Compound	System	Theory	Remark	FS segregation energy with the solute staying at the site exposed by cleavage, substitutional site in bulk Mo as zero (negative = bound) [eV]
Zr at the Σ13 (431)[-111] symmetric tilt grain boundary in bcc Mo	one solute atom per 1.01 nm²	r2SCAN meta-GGA	not checked against measurements	-1.01